Computed values

Sn2Ir2Mg in P-3m1, No. 164, +1.5% biaxial strain in the (11-20) plane, other dimensions held by LDA (VWN) -> DOS near E_F (about ±0.2 eV) 0.422 states/eV per atom